Calculated properties

Calculations on Zn diffusion along the Σ5 (210)[001] symmetric tilt grain boundary in fcc Ir with DFT (PBEsol) (remark: the same calculation in r2SCAN missed its lab check) yield a segregation energy referenced to the solute's lowest-energy site in bulk Ir (negative values favor segregation) of -0.24 eV.